First-principles data

Si on Hf's site near the interface of monoclinic HfO2(001) on amorphous SiO2, 0.4 Å into the monoclinic HfO2 from interface 2, at a site bonded to 7 O by HISS (remark: one site in one model; shallow levels aren't counted; includes a wider rearrangement of the stack) => stable charge with the Fermi level at the VBM of monoclinic HfO2 2 e, stable charge with the Fermi level at the CBM of monoclinic HfO2 -2 e